Calculated properties

Calculations on Sc2ZnGeN4 in I-42m (on the lattice of ZnGa2GeN4) with HSE06 yield a calculated min. direct gap of 4.583 eV. With PBEsol, we obtain for zinc gold antimonide (ZnAuSb) in P63mc an a-axis lattice constant of 4.312 Å, a c of 7.946 Å, a ρ of 9.971 g/cm³ and a mean distance to the closest neighbouring atom of 2.665 Å. With r2SCAN, we obtain for potassium lithium scandium bromide (K2LiScBr6) in I4/m a mean atomic volume of 29.6 Å3/atom. With PBEsol+D3, we obtain for rubidium sodium silver phosphide (RbNa2Ag3P2) in R-3m a calculated min. direct gap of 0.526 eV.